DFT results

crystal  space group  method  first-neighbor distance r(Ce–Se) [Å]  first-neighbor distance r(Ca–Se) [Å]  first-neighbor distance r(Rb–Se) [Å]
Rb2CaCeSe4  P2/m  r²SCAN+rVV10  2.83  2.97  3.37